Calculated properties

- La2AgIn3 (P3m1): r²SCAN real part ε_1 of the complex permittivity for 633 nm light 1.9, optical dielectric constant (imaginary part, 633 nm) 27
- Hf2TiInB (No. 123): r²SCAN real part ε_1 of the complex permittivity for 633 nm light 16, optical dielectric constant (imaginary part, 633 nm) 17